{"compound": "4H-SiC", "system": "Sc-H pair (Sc_Si–H_i), k-type Si site, M = 1 μB (q = -1), M = 0 μB (q = -2), metastable structure at q = -1", "method": "DD-r2SCAN", "remark": "one charge is never the lowest (negative U); such barriers missed their lab check, and real ones can be far lower", "classical capture barrier from the configuration-coordinate curves (electron capture at charge -1) [eV]": 0.44, "Marcus capture barrier (electron capture at charge -1) [eV]": 0.94}
{"compound": "diamond cubic Si", "space_group": "Fd-3m", "system": "As on Si's site next to Pt on Si's site, net spin 1 μB at charge 0 and 2 μB at charge -1", "method": "DD-r2SCAN", "remark": "the spin is unsure; such barriers missed their lab check, and real ones can be far lower", "classical capture barrier from the configuration-coordinate curves (electron capture at charge 0) [eV]": 0.01, "Marcus capture barrier (electron capture at charge 0) [eV]": 0.01, "Marcus capture barrier (hole capture at charge -1) [eV]": 1.52}
{"compound": "bixbyite In2O3", "system": "Ru on the In site, In site surrounded by 6 O atoms averaging 2.18 Å away, m_tot(q = +1) = 2 μB, m_tot(q = 0) = 1 μB", "method": "HISS", "remark": "the carrier changes its orbital on the way; a real capture probably passes through an excited state; the host also self-traps holes; from an extrapolated curve; such barriers missed their lab check, and real ones can be far lower", "classical capture barrier from the configuration-coordinate curves (hole capture at charge 0) [eV]": 1.08}
{"compound": "alpha-Al2O3", "system": "Pt on the Al site, total spin moment of 1 μB in the -2 charge state and 0 μB in the -3 charge state", "method": "r²SCAN", "remark": "one charge is never the lowest (negative U); such barriers missed their lab check, and real ones can be far lower", "classical capture barrier from the configuration-coordinate curves (electron capture at charge -2) [eV]": 0.02, "Marcus capture barrier (electron capture at charge -2) [eV]": 0.02, "Marcus capture barrier (hole capture at charge -3) [eV]": 2.17}
{"compound": "rutile TiO2", "system": "Pd on the Ti site, total spin moment of 0 μB in the 0 charge state and 1 μB in the -1 charge state", "method": "DD-r2SCAN", "remark": "depends on the cell's size; from an extrapolated curve; such barriers missed their lab check, and real ones can be far lower", "classical capture barrier from the configuration-coordinate curves (electron capture at charge 0) [eV]": 0.17}
{"compound": "HfZrO4", "space_group": "Pc", "system": "Si-vacancy pair (Si_Hf–V_O), O site, 2 Hf + 1 Zr neighbours at a mean 2.11 Å, net moment 1 μB at charge +1 and 0 μB at charge 0, metastable form at charge +1", "method": "DD-r2SCAN", "remark": "it has rearranged away from the named sites; one charge is never the lowest (negative U); such barriers missed their lab check, and real ones can be far lower", "classical capture barrier from the configuration-coordinate curves (electron capture at charge +1) [eV]": 0.53, "Marcus capture barrier (electron capture at charge +1) [eV]": 0.45}
{"compound": "monoclinic HfO2", "space_group": "P21/c", "system": "vacancy of Hf next to a vacancy of O, on the O site with 3 Hf neighbours at a mean 2.08 Å, net spin 2 μB at charge +2 and 1 μB at charge +1", "method": "HSE", "remark": "from an extrapolated curve; such barriers missed their lab check, and real ones can be far lower", "classical capture barrier from the configuration-coordinate curves (electron capture at charge +2) [eV]": 1.85}